| compound | symmetry | theory | enthalpy of formation [eV atom⁻¹] |
|---|---|---|---|
| PdAg₂F₇ | #15 | DFT-r2SCAN | -1.35 |
| NpZnF₆ | #225 | DFT-r2SCAN | -3.43 |
| Ca2ZnBiSb | Pmmn | r²SCAN+rVV10 | -0.86 |
| ZnPdSr | #62 | DFT-r2SCAN | -0.57 |
| AlIr₅Sc₂B₂ | #127 | DFT-r2SCAN | -1.00 |
| Lu3CmS6 | P21/m | DFT-r2SCAN | -2.32 |
| TaCrRa₂O₆ | #225 | r²SCAN+U | -3.05 |
| GaHfCu₂ | #225 | DFT-r2SCAN | -0.28 |
| Sn₃Rh₅ | #55 | DFT-r2SCAN | -0.40 |
| VBiPb₂O₆ | #62 | DFT-r2SCAN | -1.79 |
| Ba7Al13 | P-3m1 | DFT-r2SCAN | -0.27 |
| PtAu | R-3m | DFT-r2SCAN | 0.03 |